Computed values

zinc-blende GaAs in F-43m, Fe on Ga's site by r2SCAN with HSE06 band edges => no. of unpaired electrons for defect charge 0 5, no. of unpaired electrons for defect charge -1 4